According to r2SCAN, yttrium scandium zirconium oxide (Y$_{2}$ScZrO) (space group #123) has an average Y Bader charge of 0.90 e, an average Sc Bader charge of 0.58 e, an average Zr Bader charge of -0.81 e and an average O Bader charge of -1.57 e.
At the r2SCAN level, intermetallic SrLa$_{2}$Ni$_{2}$ (space group #127) shows an average Sr Bader charge of 0.81 e, an average La Bader charge of 0.97 e and an average Ni Bader charge of -1.38 e.
At the r2SCAN level, hexagonal gadolinia shows an average Gd Bader charge of 2.11 e and an average O Bader charge of -1.41 e.
At the r²SCAN+rVV10 level, strontium scandium indium telluride (Sr$_{2}$ScInTe$_{5}$) (space group #36) shows an average Sr Bader charge of 1.50 e, an average Sc Bader charge of 1.71 e, an average In Bader charge of 0.79 e and an average Te Bader charge of -1.10 e.
At the r²SCAN+U level, potassium lithium neptunium bromide (KLiNpBr$_{6}$) (space group #163) shows an average K Bader charge of 0.87 e, an average Li Bader charge of 0.92 e, an average Np Bader charge of 2.19 e and an average Br Bader charge of -0.66 e.
At the r2SCAN level, iron cobalt silicide (Fe$_{2}$CoSi) (space group #71) shows an average Fe Bader charge of 0.16 e, an average Co Bader charge of -0.31 e and an average Si Bader charge of -0.01 e.
According to r2SCAN, intermetallic TiMoZn$_{4}$ (space group #216) has an average Ti Bader charge of 1.30 e, an average Mo Bader charge of -0.09 e and an average Zn Bader charge of -0.30 e.
According to r²SCAN+rVV10, RbSr₂US₅ (space group Immm, #71) has an average Rb Bader charge of 0.85 e, an average Sr Bader charge of 1.56 e, an average U Bader charge of 2.14 e and an average S Bader charge of -1.22 e.
According to r²SCAN+rVV10, C9H12CuN2O7 (space group P-1) has an average N Bader charge of -1.33 e, an average H Bader charge of 0.35 e, an average Cu Bader charge of 1.24 e, an average C Bader charge of 0.66 e and an average O Bader charge of -1.25 e.
According to r2SCAN, SiO$_{2}$ (silica) (space group #140) has an average Si Bader charge of 3.38 e and an average O Bader charge of -1.69 e.
At the r2SCAN level, Zr$_{3}$Hf$_{3}$GeSb$_{2}$ (space group #189) shows an average Hf Bader charge of 0.90 e, an average Zr Bader charge of 1.05 e, an average Ge Bader charge of -2.12 e and an average Sb Bader charge of -1.86 e.
At the r²SCAN+U+rVV10 level, NaTlFeBr5 (space group C2/c) shows an average Na Bader charge of 0.87 e, an average Tl Bader charge of 0.73 e, an average Fe Bader charge of 1.43 e and an average Br Bader charge of -0.60 e.